First-principles data

Ba$_4$InGa$_3$Bi$_4$ (P3m1, no. 156)
functional: PET-MAD-S 1.6 (machine-learned potential)
elastic stiffness coefficient c$_{44}$: 23.88 GPa
Γ-point frequency of the computational cell's topmost phonon branch: 150.1 cm^-1
mixing energy relative to BaGaBi and BaInBi in the P3m1 structure: 2.755 meV atom⁻¹
ν (Hill average): 0.295
polycrystalline P-wave velocity: 2.885 km/s
polycrystalline shear wave velocity: 1.556 km/s

La$_2$Ni$_4$GaSi$_3$ (P$\bar{4}$m2, no. 115), neutral vacancy on the silicon sublattice (4-fold site), 30-atom cell, chemical potentials of the pure elements
functional: LDA
remark: doubtful: it includes the strain energy of another functional's geometry
defect formation energy: 2.90 eV